DFT results

r2SCAN+rVV10 run on Ni3Cu4 (0 0 1) surface (C2/m), d_slab = 5.2 Å finished: work function = 4.45 eV
GGA-PBEsol run on FeCo4Ge, (100) film, about 15 Å thick (on the ordered crystal's own axes) finished: work function = 4.44 eV
vdW-DF-cx run on MnNi5, (10-10)-oriented slab, approximately 7 Å in thickness, {11-20}-oriented with respect to the parent hexagonal axes finished: work function = 4.35 eV
r2SCAN meta-GGA run on Pd8Zn2As (Immm), (001) surface, 13.2 Å film finished: work function = 4.94 eV
GGA-PBEsol run on LaAgZn2 (Fm-3m), (110) surface, 4.8 Å film finished: work function = 3.23 eV
r2SCAN+SOC run on Ta8Pt (I4/mmm), (100) surface, 4.8 Å film finished: work function = 3.69 eV
GGA-PBEsol run on MgYAl, (10-10)-oriented slab, roughly 9 Å in thickness, outermost Y sites occupied by Lu finished: work function = 3.78 eV
HSE06 hybrid DFT run on NbCu2, (110)-oriented slab, film thickness ~10 Å, {100}-oriented with respect to the parent cubic axes finished: work function = 4.12 eV